Co2NiCuAl4 in Pmm2 | optB88-vdW (remark: doubtful: it includes the strain energy of another functional's geometry) | formation energy per atom -0.53 eV/atom